1. ZrCaI6 (space group No. 15): r2SCAN+rVV10 mean Bader effective charge QB of Ca 1.51 e, mean Bader effective charge QB of Zr 2.05 e, mean Bader effective charge QB of I -0.59 e
2. Mn2Cm3Sb3O14 (space group No. 166): r2SCAN+U closest Sb–O contact distance 1.94 angstrom, closest Mn–O contact distance 2.02 angstrom, Cm–O nearest-neighbor distance 2.35 angstrom